Task: estimate the r²SCAN result for Mg2PtGa6 in C2/m.
Answer: average Bader charge of Mg 1.59 e, average Bader charge of Pt -1.89 e and average Bader charge of Ga -0.21 e

Q: What does r²SCAN give for CaIrGaSn in Cmc21?
A: The average Bader charge of Ca is 1.39 e, the average Bader charge of Ir is -1.61 e, the average Bader charge of Ga is 0.16 e and the average Bader charge of Sn is 0.06 e.

Q: What does r²SCAN give for FeNi₄Cu₃ in I4/mmm?
A: The average Bader charge of Fe is 0.51 e, the average Bader charge of Ni is -0.12 e and the average Bader charge of Cu is -0.01 e.

Task: estimate the r²SCAN result for La₂MgNi₂ in Cmmm.
Answer: average Bader charge of La 1.14 e, average Bader charge of Mg 0.14 e and average Bader charge of Ni -1.21 e

Q: What does r²SCAN give for Mg8Ni4B in Fd-3m?
A: The average Bader charge of Mg is 1.45 e, the average Bader charge of Ni is -2.75 e and the average Bader charge of B is -0.65 e.

Q: What does r2SCAN+rVV10 give for K₂PuSnS₄ in P2/m?
A: The average Bader charge of K is 0.80 e, the average Bader charge of Pu is 1.91 e, the average Bader charge of Sn is 1.16 e and the average Bader charge of S is -1.17 e.

Task: estimate the r²SCAN result for Mg₂ZnP₂ in P3m1.
Answer: average Bader charge of Mg 1.66 e, average Bader charge of Zn 0.54 e and average Bader charge of P -1.93 e

Q: What does r2SCAN+rVV10 give for LiSc₂Te₃ in Immm?
A: The average Bader charge of Li is 0.90 e, the average Bader charge of Sc is 1.62 e and the average Bader charge of Te is -1.38 e.

Task: estimate the r2SCAN+rVV10 result for CsNa₂Sn₂Cl₇ in Imm2.
Answer: average Bader charge of Cs 0.90 e, average Bader charge of Na 0.88 e, average Bader charge of Sn 1.32 e and average Bader charge of Cl -0.76 e

Q: What does r²SCAN give for Na₂ScPaSe₄ in P2/m?
A: The average Bader charge of Na is 0.86 e, the average Bader charge of Sc is 1.74 e, the average Bader charge of Pa is 1.93 e and the average Bader charge of Se is -1.35 e.

Q: What does r²SCAN give for In₁₃Sn₃ in Amm2?
A: The average Bader charge of In is 0.03 e and the average Bader charge of Sn is -0.15 e.

Task: estimate the r²SCAN result for CaZnP14 in Pnma.
Answer: average Bader charge of Ca 1.51 e, average Bader charge of Zn 0.66 e and average Bader charge of P -0.15 e